First-principles data

## Bi2Te3 (R-3m, rhombohedral), -0.75% biaxial strain in the (0001) plane
GGA-PBEsol results
remark: doubtful: the gap is so narrow that the bands may be inverted
mean electron effective mass: 0.08 m_e
experiment: unstrained Bi2Te3 (tetradymite, R-3m): electron mass = 0.58 m_e (density-of-states)

## CSnTi2 (P63/mmc, hexagonal), on the lattice of Hf2CSn
GGA-PBEsol results
density of states within about 0.2 eV of the Fermi level: 0.670 states/eV per atom